* Cs2CuMnCl6 (I4/mmm): SevenNet-0 (machine-learned potential) lowest Γ-point phonon frequency excluding acoustic modes (imaginary reported as negative) 37.01 1/cm
* SnPtS2Te2(110) surface (#44), 10.8 Å film: hybrid DFT (HSE06) IP 5.45 eV
* InSeF (C2/m), sheet, 2 layers: HSE06+D3 cleavage energy Ecl 0.19 J/m^2
* LiRuO3(001) surface (#11), 7.1 Å film: DFT (r2SCAN) work function φ 5.93 eV